| Crystal | System | Functional | Remark | Result |
|---|---|---|---|---|
| cyclo[C(CCH2)CCCHCH] adsorbed on Ni/Si-terminated NiSi(111) | - | rev-vdW-DF2 | this method missed its lab check | formation energy referenced to gas-phase CH4 and H2 7.77 eV |
| atomic Rh adsorbed on Rh(111) | - | rev-vdW-DF2 | this method missed its lab check | ΔE_form vs. Rh(s) 1.55 eV |
| CH3CH2C(O)CCCHCHC on Mo(321) | - | rev-vdW-DF2 | this method missed its lab check | E_form (ref. CH4(g), H2O(g), H2(g)) 5.02 eV |
| Ru(chd) adsorbed on Ru(0001) | chd: 1,3-cyclohexadiene | r2SCAN+rVV10//rev-vdW-DF2 | the same calculation in rev-vdW-DF2 missed its lab check | formation energy (reference species: Ru(s), CH4(g), H2(g)) 6.12 eV |
| Cl_O in a-InGaZnO4 (cooling rate 3 K/ps) | O site coordinated by two Zn (2.02, 2.10 Å) and two In (2.07, 2.12 Å) in the pristine host, Fermi level at CBM, relative to ½Cl2 and ½O2 | HSE06 (relaxed in HSE06) | a learned potential made the glass; not checked against measurements; one site in one model; includes a lasting rearrangement of the glass | formation energy in charge state +1 1.74 eV |
| CHCHCHCH on Si-terminated hexagonal MoSi2(10-11) | - | optB88-vdW//rev-vdW-DF2 | the same calculation in rev-vdW-DF2 missed its lab check | formation energy referenced to gas-phase CH4 and H2 3.84 eV |